Crystal, Case, Functional, Remark, Midgap formation energy [eV], Lowest-formation-energy charge state at midgap [e]
zinc-blende Ge₀.₅Si₀.₅, "Mn-on-Si substitution, chemical potentials referenced to the elemental phases", r²SCAN with HSE06 band edges, not checked against measurements, 1.42, 0.00